DFT results

Compound & Space group & Method & E_f [eV atom⁻¹] \\
\hline
GaRhYSb3 & I4/mmm, #139 & r²SCAN+rVV10 & -0.69 \\
MnVNbH & C2/m, #12 & PBEsol & -0.16 \\